Calculated properties

* AlN(10-10) surface with every topmost Al capped by one NH2 and every topmost N by one H, surface N atom (bonded to 2 H, and to W of the adsorbate; 2.7 Å above the adsorbate-free surface's top heavy atom) beside reacted WF6 (split into F5H2NW (with NH2 from the slab, on N) and F (on Al)), coverage 1.08 × 10¹⁴ cm⁻²: r2SCAN on r2SCAN+rVV10 geometries (remark: other products may be lower) Bader effective charge of nitrogen in the ground state -1.21 e